AlScCO (P63mc), F(O) defect, growth conditions giving the lowest defect formation energy | r²SCAN with HSE06 band edges | formation energy with Fermi level at valence band top (charge +1) -1.03 eV | formation energy with Fermi level at valence band top (charge 0) 1.12 eV